Simulation summary

PBEsol gives a Ti-on-Co substitution (TiCo) in Heusler Co₂GeMn (1 in 16) (remark: doubtful) a unit-cell parameter a of 5.680 angstrom, an average distance from the impurity site to the 8 nearest atoms of 2.515 angstrom and a volume change per atom of 1.425 %. r²SCAN predicts that As₂In₄NP (P4̄2m) has a unit-cell parameter a of 5.770 angstrom and a unit-cell parameter c of 5.783 angstrom. r²SCAN gives Ag₅Al₇ (P2/m) a unit-cell parameter a of 5.773 angstrom, a b lattice parameter of 3.961 angstrom and a unit-cell parameter c of 9.065 angstrom. r²SCAN gives a Ga-on-Cd substitution (GaCd) in CdHg₂Te₄Zn (P4̄m2) (1 in 4) a unit-cell parameter a of 4.550 angstrom, a unit-cell parameter c of 12.97 angstrom, an average distance from the impurity site to the 4 nearest atoms of 2.709 angstrom and a volume change per atom of -0.062 %. r²SCAN predicts that Al₃Ge₂Mg₃Zn (P6̄2m) has a unit-cell parameter a of 6.726 angstrom, a unit-cell parameter c of 4.101 angstrom, a ρ of 3.767 g/cm3, a mean nearest-neighbour (NN) spacing of 2.650 angstrom and a separation of the closest pair of atoms of 2.593 angstrom. r²SCAN+D3(BJ) predicts that an Y-on-Hf substitution (YHf) in HfPt₂S₆ (R3̄) (1 in 4) has a unit-cell parameter a of 6.086 angstrom, a unit-cell parameter c of 17.23 angstrom, an average distance from the impurity site to the 6 nearest atoms of 2.680 angstrom and a volume change per atom of 0.533 %. PBEsol predicts that an Al-on-Li substitution (AlLi) in EuH₃Li (Pm3̄m) (1 in 7) has a unit-cell parameter a of 3.679 angstrom, an average distance from the impurity site to the 6 nearest atoms of 1.758 angstrom and a volume change per atom of 2.128 %. r²SCAN predicts that Ca₂KRbSb₂ (P4mm) has a unit-cell parameter a of 5.369 angstrom and a unit-cell parameter c of 8.392 angstrom.